The reaction O-B(OiPr)2* + H2O → O-B(OH)(OiPr)* + iPrOH (co-reactant's ligand exchange; following O-H* + B(OiPr)3 → O-B(OiPr)2* + iPrOH; the grafted B is bonded to one O of the surface) on α-cristobalite SiO₂(101) slab with 4.9 single Si–OH groups per square nanometer of surface (1.63 nm² cell) was studied in transition-state theory on HSE06-D3(BJ)//r2SCAN+rVV10 (remark: r2SCAN+rVV10 missed its lab check on barriers; the products lie above the transition state), where its log10 of the gas-surface reaction rate per available site (s⁻¹) at a reactant partial pressure of 1 Torr and 100 °C equals -1.2, its log10 of the gas-surface reaction rate per available site (s⁻¹) at a reactant partial pressure of 1 Torr and 200 °C equals -0.9, its log10 of the gas-surface reaction rate per available site (s⁻¹) at a reactant partial pressure of 1 Torr and 300 °C equals -0.7, its log10 of the gas-surface reaction rate per available site (s⁻¹) at a reactant partial pressure of 1 Torr and 400 °C equals -0.5, its base-10 logarithm of the forward reaction rate constant (s⁻¹) from the adsorbed complex at 100 °C equals 2.7 and its base-10 logarithm of the forward reaction rate constant (s⁻¹) from the adsorbed complex at 200 °C equals 4.5.
The reaction Si2Cl6(g) + H* → SiCl3* + SiHCl3(g) (exchange with a surface group; the two bonds swap partners) at a surface Ge atom on H/Ge(110) (1.36 nm² cell) was studied in transition-state theory on HSE06-D3(BJ)//r2SCAN+rVV10 with a ωB97M-V cluster correction (remark: not checked against measurements), where its log10 of the rate in s⁻¹ per unoccupied site for gas-phase reactant at 1 Torr crossing the barrier at 300 °C equals -18.3, its log10 of the rate in s⁻¹ per unoccupied site for gas-phase reactant at 1 Torr crossing the barrier at 400 °C equals -15.5, its log10 of the rate in s⁻¹ per unoccupied site for gas-phase reactant at 1 Torr crossing the barrier at 500 °C equals -13.4, its log10 of the surface reaction rate constant in s⁻¹, starting from the adsorbed state, at 300 °C equals -9.9, its log10 of the surface reaction rate constant in s⁻¹, starting from the adsorbed state, at 400 °C equals -6.6 and its log10 of the surface reaction rate constant in s⁻¹, starting from the adsorbed state, at 500 °C equals -4.2.